Calculated properties

Compound & Symmetry & Theory & Result \\
\hline
CaLa$_2$In$_2$ & No. 127 & r2SCAN & magnetisation 0.073 T; spin polarisation at Fermi level -1 % \\
Cs$_2$AcPu$_2$O$_7$ & No. 139 & r2SCAN+U & magnetisation 0.36 T \\